With DFT (PBEsol), we obtain for adsorbed Sn cluster of size n = 3 on Cu(100) (most stable cluster geometry obtained, surface reaction not included) (remark: the same calculation in r2SCAN+rVV10 missed its lab check; the program warned about an electronic state) an E_b/n relative to isolated gas-phase atoms (positive = bound) of 4.26 eV. Calculations on a 3-atom Pt cluster on Si(100)-(2×1), with one H on each dimer atom (lowest form found, including any reaction with the surface) with rev-vdW-DF2 (remark: the same calculation in r2SCAN+rVV10 missed its lab check; may include a change of the surface itself; it reacts with the surface, and a lower structure may well be missing; the program warned about an electronic state) yield an E_b/n relative to isolated gas-phase atoms (positive = bound) of 5.54 eV.